Calculated properties

| Compound | System | Functional | Remark | Mean harmonic wavenumber weighted by IR intensity [1/cm] | Harmonic frequency ω of the deuterated analog (D for H) [1/cm] |
|---|---|---|---|---|---|
| amorphous SiO2 with 4.1 OH per nm² | band of the Si-O stretch of OH bonded to Si (the lower in wavenumber of 2 such; 2 modes per cell) at the reacting site after the step O-H* + SiMe3(OMe) → O-SiMe2(OMe)* + CH4, 1.5 nm² cell | r²SCAN+rVV10 | such values missed their lab check in r2SCAN+rVV10; one small patch, and a learned potential made the glass; the product may have lower forms | 956 | 958 |